formula & space group & case & theory & result \\
\hline
PtAuAg2Zn4 & Pmmm & on the lattice of PtAuCu2Zn4 & PBEsol & mean distance to the nearest neighbour 2.627 Å; mean distance from the Ag site to its 12 nearest neighbours 2.690 Å \\
Ge5 Li13 & No. 164 & fixed Li13Sn5 cell & r2SCAN & mean distance to the nearest neighbour 2.717 Å; mean distance from the Ge site to its first shell of neighbours 3.034 Å \\
NbW3O8 & - & sheet & PBEsol & mean distance to the nearest neighbour 2.022 Å; height between the outermost atoms 2.420 Å; lattice constant a 2.845 Å; lattice constant b 9.872 Å; mean distance from the O site to its 3 nearest neighbours 2.038 Å \\
TiVO4 & Cmmm & +1.5% biaxial strain in the (100) plane, other dimensions held & PBE & mean distance to the nearest neighbour 1.953 Å; shortest distance from O to its first shell of neighbours 1.950 Å; longest distance from O to its first shell of neighbours 2.062 Å \\
BiSb & P2/m & +1.5% shear strain between [001] and [010] & PBEsol & mean distance to the nearest neighbour 2.971 Å; shortest distance from Sb to its first shell of neighbours 2.919 Å; longest distance from Sb to its first shell of neighbours 3.503 Å \\
Al4 Ta1 W1 & No. 65 & fixed TaWSi4 cell & PBEsol & mean distance to the nearest neighbour 2.626 Å; mean distance from the Al site to its 10 nearest neighbours 2.650 Å \\
Al1 La2 O6 Sc1 & No. 12 & fixed La2LuAlO6 cell & r2SCAN & mean distance to the nearest neighbour 2.064 Å; mean distance from the Sc site to its 6 nearest neighbours 2.124 Å \\
α2-Ti3Ga & - & [11-20]–[0001] shear strain: +4.5% & PBEsol & mean distance to the nearest neighbour 2.753 Å; shortest distance from Ti to its first shell of neighbours 2.746 Å; longest distance from Ti to its first shell of neighbours 2.911 Å \\
Ga1 I4 Na1 & - & isolated sheet, fixed NaAlI4 cell & PBEsol & mean distance to the nearest neighbour 2.822 Å; height between the outermost atoms 3.289 Å; mean distance from the Ga site to its 6 nearest neighbours 2.808 Å \\
Cr2PCl & R3m & on the lattice of Mg2PCl & rev-vdW-DF2 & mean distance to the nearest neighbour 2.427 Å; mean distance from the Cr site to its first shell of neighbours 2.491 Å \\
Cd1 O3 Zn2 & No. 8 & [100]–[010] shear strain: +0.75% & r2SCAN & mean distance to the nearest neighbour 2.005 Å; shortest distance from Cd to its first shell of neighbours 2.169 Å; longest distance from Cd to its first shell of neighbours 2.208 Å \\
N2 Ta1 Zr1 & No. 174 & fixed TaVN2 cell & PBEsol & mean distance to the nearest neighbour 2.000 Å; mean distance from the Zr site to its 6 nearest neighbours 2.094 Å \\